Simulation summary

## gaseous Ta(O)H, name: hydridooxotantalum
ωB97M-V//ωB97X-D3(BJ) results
Ta 6s character of the added electron's orbital in the geometry-optimised anion: 55 %
Ta 5d character of the added electron's orbital in the geometry-optimised anion: 20 %
H 1s character of the added electron's orbital in the geometry-optimised anion: 6 %
proportion of the added electron's orbital lying outside the occupied shells of the free atoms at the optimized anion geometry: 17 %
root-mean-square (RMS) radius of the orbital occupied by the extra electron in the geometry-optimized anion: 2.2 Å